First-principles data

[r2SCAN+D3(BJ)-ATM] Cu2HfSe3 (space group P21/m), neutral V_Se (next to 3 Cu and 1 Hf), 24-atom cell, from the pure elements: formation energy E_f = 3.34 eV
[DFT (PBEsol)] Cr6AlP (space group Pm-3), neutral V_Al, 32-atom cell, from the pure elements: formation energy E_f = 2.78 eV
[r2SCAN+SOC] Ca2Pd3AgSb4 (space group P-4m2), neutral Ca-on-Pd antisite (5-fold site), 30-atom cell, from the pure elements (remark: doubtful: it includes the strain energy of another functional's geometry): formation energy E_f = 1.16 eV
[r2SCAN+rVV10] thallous oxide (Tl2O) (space group R-3m), neutral V_Tl (site 2 of 2), 24-atom cell, O-rich: formation energy E_f = 0.71 eV
[DFT (PBEsol)] Ta2W4Mo (space group R-3m), neutral H interstitial, 28-atom cell, from the pure elements: formation energy E_f = 0.17 eV
[HSE06 hybrid DFT] Ba2Rh (space group P-3m1), neutral Rh interstitial, 36-atom cell, Rh-rich (remark: doubtful: it includes the strain energy of another functional's geometry): formation energy E_f = 0.41 eV
[SCAN] MgGeP2 (space group P-4m2), neutral P-on-Ge antisite, 32-atom cell, from the pure elements (remark: doubtful: it includes the strain energy of another functional's geometry): formation energy E_f = 1.10 eV
[SevenNet-l3i5 (machine-learned potential)] Zr6IrTe2 (space group P31m), neutral V_Zr (14-fold site), 27-atom cell, from the pure elements: formation energy E_f = 1.48 eV
[BLYP] CaPd4Au8 (space group C2/m), neutral Au_i, 26-atom cell, from the pure elements (remark: doubtful: it includes the strain energy of another functional's geometry): formation energy E_f = 2.93 eV
[r2SCAN meta-GGA] Ba3Sc2O7 (space group I4/mmm), neutral Ba_i, 24-atom cell, from the pure elements: formation energy E_f = -2.70 eV
[r2SCAN meta-GGA] Hf3ZrO8 (space group P-42m), neutral Zr-on-Hf antisite (site 1 of 2), 24-atom cell, from the pure elements: formation energy E_f = 0.10 eV
[r2SCAN meta-GGA] Hf8Ga2C3N3 (space group P-3m1), neutral Ga_C (site 1 of 2), 48-atom cell, from the pure elements: formation energy E_f = 4.95 eV
[mBEEF] La8P4S3 (space group C2/m), neutral V_S (site 1 of 2), 30-atom cell, from the pure elements (remark: doubtful: it includes the strain energy of another functional's geometry): formation energy E_f = 5.17 eV
[DFT (PBEsol)] CaFeIrP2 (space group I-4m2), neutral P_Fe, 25-atom cell, from the pure elements: formation energy E_f = 2.65 eV
[MACE-MPA-0 (machine-learned potential)] Hf4C3S (space group R-3m), neutral H interstitial, 32-atom cell, from the pure elements: formation energy E_f = 1.21 eV
[r2SCAN+rVV10] HfSnS2Te2 (space group P3m1), neutral Te vacancy (site 2 of 4), 36-atom cell, from the pure elements (remark: doubtful: it includes the strain energy of another functional's geometry): formation energy E_f = 3.17 eV
[r2SCAN meta-GGA] La2Au4Ga3Si (space group P-4m2), neutral N_i, 30-atom cell, from the pure elements: formation energy E_f = -0.16 eV
[PET-OMat-S (machine-learned potential)] Ca3Pd2 (space group R-3), neutral Pd_Ca (10-fold site), 30-atom cell, Ca-rich: formation energy E_f = 2.44 eV
[r2SCAN meta-GGA] TaIr7 (space group Fm-3m), neutral Ta_Ir (next to 12 Ir), 32-atom cell, Ta-rich (remark: doubtful): formation energy E_f = -3.02 eV
[r2SCAN+SOC] Zr2Te (space group C2/m), neutral V_Zr (next to 5 Te and 8 Zr), 36-atom cell, Zr-rich (remark: doubtful: it includes the strain energy of another functional's geometry): formation energy E_f = 1.47 eV
[r2SCAN meta-GGA] CaNiCuSi2 (space group I-4m2), neutral V_Cu, 25-atom cell, from the pure elements: formation energy E_f = 1.18 eV
[SevenNet-l3i5 (machine-learned potential)] NbW3S4Se4 (space group P-6m2), neutral V_S (next to 3 W), 36-atom cell, from the pure elements (remark: doubtful: it includes the strain energy of another functional's geometry): formation energy E_f = 2.78 eV
[r2SCAN meta-GGA] MgSb2F8, neutral Sb vacancy in a sheet, 33-atom cell, from the pure elements: formation energy E_f = 6.11 eV
[r2SCAN+D3(BJ)] MgZn7S4Se4 (space group P1), neutral V_Zn (site 4 of 7), 32-atom cell, from the pure elements (remark: doubtful: it includes the strain energy of another functional's geometry): formation energy E_f = 3.96 eV
[r2SCAN meta-GGA] La6Bi2AsTe3 (space group P-1), neutral V_Te (site 2 of 2), 36-atom cell, from the pure elements: formation energy E_f = 4.53 eV
[MS-B86bl] Sc4IrAl3 (space group Pmmm), neutral V_Sc (next to 6 Al, 2 Ir and 6 Sc), 32-atom cell, from the pure elements (remark: doubtful: it includes the strain energy of another functional's geometry): formation energy E_f = 1.57 eV
[HSE06 hybrid DFT] Pd5SnSi (space group P4/mmm), neutral Sn vacancy, 28-atom cell, from the pure elements (remark: doubtful: it includes the strain energy of another functional's geometry): formation energy E_f = 3.64 eV
[DFT (PBEsol)] LiBa3Nb2O9 (space group P-3m1), neutral Ba vacancy (site 1 of 2), 45-atom cell, from the pure elements: formation energy E_f = 9.53 eV
[PET-MAD-S 1.6 (machine-learned potential)] Ga2Al5PAs6 (space group Cm), neutral Ga-on-Al antisite (site 5 of 5), 28-atom cell, from the pure elements: formation energy E_f = 0.35 eV
[r2SCAN meta-GGA] MgPtPdGe (space group F-43m), neutral V_Ge, 32-atom cell, from the pure elements (remark: doubtful): formation energy E_f = 0.96 eV
[r2SCAN meta-GGA] In4Ga2AlP7 (space group R3m), neutral V_P (site 3 of 7), 42-atom cell, from the pure elements (remark: doubtful): formation energy E_f = 2.73 eV
[DFT-LDA] Zr2N2Te (space group P-3m1), neutral V_Te, 30-atom cell, from the pure elements (remark: doubtful: it includes the strain energy of another functional's geometry): formation energy E_f = 2.30 eV